With r2SCAN+rVV10, we obtain for the reaction Si-H* + MoO2Cl2 → Si-MoO2Cl* + HCl (ligand exchange on a hydrogen-ended surface) on 4H-SiC(0001), with one H on each top Si atom (0.98 nm² slab cell) (remark: on the hexagonally stacked one of this polytype's two terraces; the saddle covers only part of the step) a Bader charge of reacting Si (TS) of 2.86 e, a Bader charge of reacting H (TS) of -0.56 e, a Bader charge of reacting Mo (TS) of 2.43 e and a Bader charge of reacting Cl (TS) of -0.50 e.
Calculations on the etch step (*O)2SiF2 + CH2F2(g) → (*O)SiF3 + *OCH2F (CH2F2 breaking the Si-O back bond; once the site has reacted with 1 HF) on a-SiO<sub>2</sub> (4.1 OH/nm²) (site: Si, initial bonds: F 1.57 Å, F 1.58 Å, O 1.60 Å, O 1.61 Å, bond broken: 1.61 Å, cell area: 1.45 nm²) with r2SCAN+rVV10 (remark: one patch of a glass that a learned potential made; one site of one small amorphous model; the surface is metastable, as it has a lower form; charges from the smooth valence density) yield a QTAIM charge of the reacting Si atom in the transition state of 3.29 e, a QTAIM charge of the reacting O atom in the transition state of -1.53 e, a QTAIM charge of the reacting C atom in the transition state of 0.79 e and a QTAIM charge of the reacting F atom in the transition state of -0.81 e.
With r2SCAN+rVV10, we obtain for the reaction C6H5S* + H2 → PhSH + H* at a full inhibitor layer of benzenethiol (bound by PhSH + NH2* → C6H5S* + NH3; 3.4 per nm²) on a-Si<sub>3</sub>N<sub>4</sub> with 4.3 NH<sub>2</sub>/nm² and 4.3 NH/nm² (lateral cell area: 1.16 nm²) (remark: one patch of a glass that a learned potential made; the slab has a lower form) a q<sub>Bader</sub> of the reacting Si atom at the transition state of 3.09 e and a q<sub>Bader</sub> of the reacting S atom at the transition state of -0.37 e.
Calculations on the reaction O-[C4H12NSi]* + MoO2Cl2 → O-MoOCl2(O[C4H12NSi])* at a full inhibitor layer of (dimethylamino)trimethylsilane (bound by SiMe3(NMe2) → SiC4H12N* + CH3*; 0.9 per nm²) on bare noncrystalline Al<sub>2</sub>O<sub>3</sub> (lateral cell area: 1.11 nm²) with r2SCAN+rVV10 (remark: an unconfirmed saddle; one patch of a glass that a learned potential made) yield a q<sub>Bader</sub> of the reacting Si atom at the transition state of 3.05 e and a q<sub>Bader</sub> of the reacting Mo atom at the transition state of 2.60 e.